Calculated properties

BaThOs4P4 (space group P4/mmm) / DFT-r2SCAN / density: 11.11 g/cm³ / cohesive energy: 6.18 eV/atom / states at Fermi level: 0.67 per eV per atom
NdFeN2 (space group P3121) / r²SCAN linear response / magnon bandwidth by linear response: 352 meV / Curie-Weiss temperature by linear response: -2145 K / magnon speed by linear response: 118.0 km/s
LuAgF4 (space group P-6) / DFT-r2SCAN / net magnetic moment: 0.00 μB/atom
CsLaSn (space group Pnma) / DFT-r2SCAN / formation energy: -0.48 eV/atom
sodium carbonate (Na2CO3) (space group P63/mcm) / DFT-PBE / density: 2.59 g/cm³ / energy above competing phases: 17 meV/atom / cohesive energy: 4.95 eV/atom; vs lab value: Na2CO3 (C2/m): density = 2.533 g/cm³, cohesive energy = 2809.5 kJ/mol (298 K)
Pd3US4 (space group Pm-3n) / DFT-r2SCAN / formation energy: -0.99 eV/atom
TaV2Si (space group I-42m) / DFT-r2SCAN / formation energy: -0.38 eV/atom
SbAsClF7 (space group P-1) / r²SCAN+D4 / volume: 17.1 Å³/atom